First-principles data

VMgLa₂O₆ in P2₁/c, no. 14 was studied in r²SCAN+U, where its vibrational free energy at 50 K equals 61 meV/atom, its vibrational free energy at 100 K equals 60 meV/atom, its vibrational free energy at 200 K equals 50 meV/atom, its vibrational free energy at 298 K equals 33 meV/atom, its vibrational free energy at 600 K equals -58 meV/atom and its vibrational free energy at 1000 K equals -234 meV/atom.
Within r2SCAN meta-GGA, AgRuO4 in I41/a is found to have a vibrational free energy at 50 K of 58 meV/atom, a vibrational free energy at 100 K of 55 meV/atom, a vibrational free energy at 200 K of 39 meV/atom, a vibrational free energy at 298 K of 15 meV/atom, a vibrational free energy at 600 K of -95 meV/atom and a vibrational free energy at 1000 K of -298 meV/atom.
Al₂₀Cr₂La in Fd-3m, no. 227 was studied in r2SCAN meta-GGA, where its vibrational free energy at 50 K equals 43 meV/atom, its vibrational free energy at 100 K equals 41 meV/atom, its vibrational free energy at 200 K equals 29 meV/atom, its vibrational free energy at 298 K equals 7 meV/atom, its vibrational free energy at 600 K equals -101 meV/atom and its vibrational free energy at 1000 K equals -302 meV/atom.
Within r²SCAN+rVV10, CoTb₇I₁₂ in R-3, no. 148 is found to have a vibrational free energy at 50 K of 16 meV/atom, a vibrational free energy at 100 K of 7 meV/atom, a vibrational free energy at 200 K of -26 meV/atom, a vibrational free energy at 298 K of -70 meV/atom, a vibrational free energy at 600 K of -251 meV/atom and a vibrational free energy at 1000 K of -551 meV/atom.
UNa₅O₆ in C2/m, no. 12 was studied in r2SCAN meta-GGA, where its vibrational free energy at 50 K equals 50 meV/atom, its vibrational free energy at 100 K equals 48 meV/atom, its vibrational free energy at 200 K equals 37 meV/atom, its vibrational free energy at 298 K equals 17 meV/atom, its vibrational free energy at 600 K equals -85 meV/atom and its vibrational free energy at 1000 K equals -277 meV/atom.
Within r²SCAN+U, MnMgP₄O₁₂ in C2/c, no. 15 is found to have a vibrational free energy at 50 K of 97 meV/atom, a vibrational free energy at 100 K of 96 meV/atom, a vibrational free energy at 200 K of 89 meV/atom, a vibrational free energy at 298 K of 76 meV/atom, a vibrational free energy at 600 K of 6 meV/atom and a vibrational free energy at 1000 K of -138 meV/atom.
Within r2SCAN meta-GGA, weberite strontium pyroantimonate is found to have a vibrational free energy at 50 K of 65 meV/atom, a vibrational free energy at 100 K of 63 meV/atom, a vibrational free energy at 200 K of 53 meV/atom, a vibrational free energy at 298 K of 36 meV/atom, a vibrational free energy at 600 K of -53 meV/atom and a vibrational free energy at 1000 K of -227 meV/atom.
BaBOF₃ in P2₁/c, no. 14 was studied in r2SCAN meta-GGA, where its vibrational free energy at 50 K equals 76 meV/atom, its vibrational free energy at 100 K equals 74 meV/atom, its vibrational free energy at 200 K equals 62 meV/atom, its vibrational free energy at 298 K equals 44 meV/atom, its vibrational free energy at 600 K equals -48 meV/atom and its vibrational free energy at 1000 K equals -224 meV/atom.
Within r²SCAN+U, FeSbO₂F₂ in C2/c, no. 15 is found to have a vibrational free energy at 50 K of 57 meV/atom, a vibrational free energy at 100 K of 55 meV/atom, a vibrational free energy at 200 K of 45 meV/atom, a vibrational free energy at 298 K of 26 meV/atom, a vibrational free energy at 600 K of -70 meV/atom and a vibrational free energy at 1000 K of -253 meV/atom.
ScBiSe₃ in P2₁/m, no. 11 was studied in r²SCAN+rVV10, where its vibrational free energy at 50 K equals 23 meV/atom, its vibrational free energy at 100 K equals 17 meV/atom, its vibrational free energy at 200 K equals -8 meV/atom, its vibrational free energy at 298 K equals -44 meV/atom, its vibrational free energy at 600 K equals -200 meV/atom and its vibrational free energy at 1000 K equals -466 meV/atom.
Within r²SCAN+U, hexagonal NiTlF₃ is found to have a vibrational free energy at 50 K of 38 meV/atom, a vibrational free energy at 100 K of 34 meV/atom, a vibrational free energy at 200 K of 15 meV/atom, a vibrational free energy at 298 K of -13 meV/atom, a vibrational free energy at 600 K of -142 meV/atom and a vibrational free energy at 1000 K of -371 meV/atom.
Within r2SCAN meta-GGA, VZnO₃F in P2₁/m, no. 11 is found to have a vibrational free energy at 50 K of 67 meV/atom, a vibrational free energy at 100 K of 65 meV/atom, a vibrational free energy at 200 K of 55 meV/atom, a vibrational free energy at 298 K of 38 meV/atom, a vibrational free energy at 600 K of -51 meV/atom and a vibrational free energy at 1000 K of -225 meV/atom.
Au₂BaS₂ in I4₁/amd, no. 141 was studied in r²SCAN+rVV10, where its vibrational free energy at 50 K equals 26 meV/atom, its vibrational free energy at 100 K equals 17 meV/atom, its vibrational free energy at 200 K equals -12 meV/atom, its vibrational free energy at 298 K equals -52 meV/atom, its vibrational free energy at 600 K equals -217 meV/atom and its vibrational free energy at 1000 K equals -495 meV/atom.
BeLiNaF₄ in Pnma, no. 62 was studied in r2SCAN meta-GGA, where its vibrational free energy at 50 K equals 66 meV/atom, its vibrational free energy at 100 K equals 64 meV/atom, its vibrational free energy at 200 K equals 55 meV/atom, its vibrational free energy at 298 K equals 38 meV/atom, its vibrational free energy at 600 K equals -51 meV/atom and its vibrational free energy at 1000 K equals -224 meV/atom.
Within r2SCAN meta-GGA, GaFeNd₃S₇ in P6₃, no. 173 is found to have a vibrational free energy at 50 K of 35 meV/atom, a vibrational free energy at 100 K of 31 meV/atom, a vibrational free energy at 200 K of 13 meV/atom, a vibrational free energy at 298 K of -15 meV/atom, a vibrational free energy at 600 K of -143 meV/atom and a vibrational free energy at 1000 K of -372 meV/atom.
TiSr₂BaO₅ in Immm, no. 71 was studied in r2SCAN meta-GGA, where its vibrational free energy at 50 K equals 51 meV/atom, its vibrational free energy at 100 K equals 49 meV/atom, its vibrational free energy at 200 K equals 36 meV/atom, its vibrational free energy at 298 K equals 15 meV/atom, its vibrational free energy at 600 K equals -89 meV/atom and its vibrational free energy at 1000 K equals -285 meV/atom.
C₈H₁₀O₈P₂U in P2₁/c, no. 14 was studied in r²SCAN+rVV10, where its vibrational free energy at 50 K equals 181 meV/atom, its vibrational free energy at 100 K equals 180 meV/atom, its vibrational free energy at 200 K equals 173 meV/atom, its vibrational free energy at 298 K equals 163 meV/atom, its vibrational free energy at 600 K equals 111 meV/atom and its vibrational free energy at 1000 K equals 0.0 meV/atom.
Ag₂TeCl₆ in R-3, no. 148 was studied in r²SCAN+rVV10, where its vibrational free energy at 50 K equals 22 meV/atom, its vibrational free energy at 100 K equals 14 meV/atom, its vibrational free energy at 200 K equals -14 meV/atom, its vibrational free energy at 298 K equals -54 meV/atom, its vibrational free energy at 600 K equals -220 meV/atom and its vibrational free energy at 1000 K equals -499 meV/atom.
bismuth(III) telluride (Bi₂Te₃) in R3m, no. 160 was studied in r²SCAN+rVV10, where its vibrational free energy at 50 K equals 13 meV/atom, its vibrational free energy at 100 K equals 3 meV/atom, its vibrational free energy at 200 K equals -32 meV/atom, its vibrational free energy at 298 K equals -78 meV/atom, its vibrational free energy at 600 K equals -267 meV/atom and its vibrational free energy at 1000 K equals -578 meV/atom.
SnKSb in P6₃mc, no. 186 was studied in r²SCAN+rVV10, where its vibrational free energy at 50 K equals 18 meV/atom, its vibrational free energy at 100 K equals 10 meV/atom, its vibrational free energy at 200 K equals -21 meV/atom, its vibrational free energy at 298 K equals -63 meV/atom, its vibrational free energy at 600 K equals -236 meV/atom and its vibrational free energy at 1000 K equals -526 meV/atom.
AgPd₂Ca₂ in Immm, no. 71 was studied in r2SCAN meta-GGA, where its vibrational free energy at 50 K equals 22 meV/atom, its vibrational free energy at 100 K equals 16 meV/atom, its vibrational free energy at 200 K equals -9 meV/atom, its vibrational free energy at 298 K equals -46 meV/atom, its vibrational free energy at 600 K equals -202 meV/atom and its vibrational free energy at 1000 K equals -470 meV/atom.
Within r2SCAN meta-GGA, CoYB₂ in Pnma, no. 62 is found to have a vibrational free energy at 50 K of 72 meV/atom, a vibrational free energy at 100 K of 70 meV/atom, a vibrational free energy at 200 K of 62 meV/atom, a vibrational free energy at 298 K of 47 meV/atom, a vibrational free energy at 600 K of -34 meV/atom and a vibrational free energy at 1000 K of -197 meV/atom.
Within r2SCAN meta-GGA, LiGeNbO5 in Pnma is found to have a vibrational free energy at 50 K of 73 meV/atom, a vibrational free energy at 100 K of 71 meV/atom, a vibrational free energy at 200 K of 63 meV/atom, a vibrational free energy at 298 K of 47 meV/atom, a vibrational free energy at 600 K of -36 meV/atom and a vibrational free energy at 1000 K of -200 meV/atom.
ordered Mg₀.₄Cd₀.₆Se in I-4m2, no. 119 was studied in r²SCAN+rVV10, where its vibrational free energy at 50 K equals 27 meV/atom, its vibrational free energy at 100 K equals 21 meV/atom, its vibrational free energy at 200 K equals -3 meV/atom, its vibrational free energy at 298 K equals -38 meV/atom, its vibrational free energy at 600 K equals -188 meV/atom and its vibrational free energy at 1000 K equals -447 meV/atom.